* Ba2ZnTe2F2 (space group P-4m2): SevenNet-0 (machine-learned potential) E_form -2.3 eV/atom
* Ba2AgAu4Sb3 (space group P-4m2): optB88-vdW (remark: doubtful: it includes the strain energy of another functional's geometry) E_form -0.6 eV/atom
* Ge3SeS5 (space group R3): r2SCAN+D3(BJ) E_form -0.3 eV/atom
* HfPd2P2 (space group P-3m1): GGA-PBEsol E_form -0.8 eV/atom